Computed values

r2SCAN meta-GGA predicts that stannite Ag2CdGeSe4 (I-42m, tetragonal) has a calculated min. direct gap of 0.25 eV.

HSE06 hybrid DFT predicts that Sn2O3 (P21/c) has a calculated min. direct gap of 2.65 eV, a ρ of 6.18 g/cc and an energy above the convex hull of competing phases of 10 meV per atom.

HSE06 hybrid DFT predicts that the magnesium vanadium oxide MgVO3 (Cmcm, orthorhombic) has a calculated min. direct gap of 4.25 eV, a ρ of 2.96 g/cc and an energy above the convex hull of competing phases of -47 meV per atom.

HSE06 hybrid DFT predicts that Ba6N3H2Br (C2/m, monoclinic) has a calculated min. direct gap of 2.12 eV.